First-principles data

Task: estimate the ωB97M-V/SMD//B3LYP-D4 result for Si nitride Si-N scission by H3PO4 (Si(OH)3-NHSi(NH2)3 cluster, aqueous phase) (3 added explicit waters, c(etchant) = 1 mol/L, along the associative path) (remark: this method missed its lab check).
Answer: electronic energy of the entrance-channel complex relative to the separated-reactant asymptote -97.0 kJ/mol, electronic energy of the Si–O bond-forming first transition state with respect to the separated reactants -40.0 kJ/mol, electronic energy of the adduct intermediate relative to the separated reactants -89.2 kJ/mol, ΔE(TS2, Si–N cleavage) relative to separated reactants -83.8 kJ/mol and relative electronic energy of the product complex (separated reactants set to zero) -126.6 kJ/mol

Q: What does ωB97M-V/SMD//B3LYP-D4 give for B–O bond cleavage in B(OH)2-OSi(OH)3 (a borosilicate glass cluster model) by H3PO4 in aqueous solution (no further explicit waters, etchant at 1 mol/L, associative path) (remark: this method missed its lab check)?
A: The electronic energy of the entrance-channel complex relative to the separated-reactant asymptote is -51.3 kJ/mol, the TS1 electronic energy relative to infinitely separated reactants (B-O bond forming, H transferring) is 11.5 kJ/mol, the electronic energy of the adduct intermediate relative to the separated reactants is -5.3 kJ/mol, the ΔE(TS2, B–O cleavage) relative to separated reactants is -6.1 kJ/mol and the relative electronic energy of the product complex (separated reactants set to zero) is -36.8 kJ/mol.

Task: estimate the ωB97M-V/SMD//B3LYP-D4 result for Ge-O bond breaking by H2O2(aq), without O-O scission, in SiGe modeled as a GeH(SiH3)2-OH cluster (3 extra explicit H2O, [etchant] = 1 M, direct route, no adduct) (remark: this method missed its lab check).
Answer: electronic energy of the entrance-channel complex relative to the separated-reactant asymptote -32.1 kJ/mol, electronic energy of the transition state relative to the separated reactants (Ge-O forms, Ge-O breaks and 4 H transfers) 40.1 kJ/mol and relative electronic energy of the product complex (separated reactants set to zero) -33.4 kJ/mol

Task: estimate the ωB97M-V/SMD//B3LYP-D4 result for SiCN etching by aqueous OH⁻ plus N(CH3)4⁺ (cluster Si(CH3)(OH)2-NHSiH3, Si-N bond broken) (associative route in 1 M pre-associated etchant with 3 extra explicit solvent waters) (remark: this method missed its lab check).
Answer: electronic energy of the entrance-channel complex relative to the separated-reactant asymptote -76.2 kJ/mol, TS1 electronic energy relative to infinitely separated reactants (Si-O bond forming, H transferring) -23.8 kJ/mol, electronic energy of the adduct intermediate relative to the separated reactants -54.9 kJ/mol, electronic energy of the second transition state (Si–N bond breaking with hydrogen transfer) with respect to the isolated reactants -14.0 kJ/mol and relative electronic energy of the product complex (separated reactants set to zero) -103.2 kJ/mol